Formula & Space group & System & Method & Remark & Electron band mass [mₑ] \\
\hline
NaBiS$_{2}$ (sodium bismuth sulfide) & #166 & - & LDA & - & 0.22 \\
K$_{4}$BePAs & #160 & under +3.38% shear between [1$\bar{1}$00] and [0001] & PBE & - & 0.28 \\
ordered In$_{0.5}$Ga$_{0.5}$N & #156 & uniaxial [0001] strain of -1% & PBEsol & doubtful: the gap is so narrow that the bands may be inverted & 0.05 \\
InGa$_{3}$Se$_{3}$S & #156 & (0001) in-plane biaxial strain of -2.4% & PBE+D3(BJ) & doubtful & 0.14 \\